crystal & case & method & remark & result \\
\hline
amorphous Ga-Zn-O with Ga:Zn = 5:1 & Ga atom (bonded to 4 O and 1 H; to 4 O without the defect; 1.75 Å from the defect) at interstitial H (charge -1; as H on metal; nearest metals Zn at 1.6 Å, Ga at 1.7 Å, Ga at 3.0 Å, Ga at 3.1 Å and Ga at 3.6 Å) & LAK on r²SCAN geometries & such values missed their lab check; a learned potential made the glass; usually not the lowest form at this charge & ⁷¹Ga C_Q -23.3 MHz \\
c(4×4)β reconstruction of clean GaAs(001) & reaction NH3(g) → NH2* + H* (dissociative adsorption) at the two atoms of one dimer (bare As and bare As), the block's central dimer, A_cell = 1.28 nm² & r²SCAN+rVV10 & - & ZPE shift of the forward reaction barrier, from the adsorbed state -0.14 eV; ΔZPE of the transition state relative to the separated reactants -0.10 eV; ΔZPE_ads before reaction 0.04 eV \\